When Al on In's site with added H (charge +3; 4.1 Å into the amorphous In2O3 from the interface; nearest its centre are O at 1.1 Å, Al at 1.6 Å and H at 1.6 Å) in a stack of amorphous In₂O₃ capped with amorphous HfO₂ is calculated with PBEsol on HSE06 geometries (remark: atoms' shifts narrowly missed their lab check; one small model of the interface; includes a wider rearrangement of the stack), the initial-state In 3d binding-energy shift caused by the defect (one atom 3.9 Å from the defect's centre) is 0.20 eV, the initial-state O 1s binding-energy shift caused by the defect (one atom 4.1 Å from the defect's centre) is 0.41 eV, the initial-state In 3d binding-energy shift caused by the defect (one atom 4.1 Å from the defect's centre) is 0.52 eV, the initial-state O 1s binding-energy shift caused by the defect (one atom 4.3 Å from the defect's centre) is -0.12 eV and the initial-state O 1s binding-energy shift caused by the defect (one atom 4.5 Å from the defect's centre) is 2.73 eV.